First-principles data

We ran revTPSS on a (110) film of AgBr (about 14 Å thick, with Na for the outermost Ag) and found that its ionization energy is 4.5 eV.
We ran r2SCAN on ordered PbSe0.75Te0.25(001) surface (P21/m) (film 10.1 angstroms in thickness) and found that its ionization energy is 5.0 eV.
When the (110) surface of vacancy-ordered double perovskite Rb2PdBr6 (Fm-3m) (10.9 Å film) is calculated with HSE06, the ionization energy is 7.1 eV.
We ran r²SCAN+rVV10 on ordered AlP0.25As0.75(11-20) surface (P3m1) (film 6.0 angstroms in thickness) and found that its ionization energy is 5.8 eV.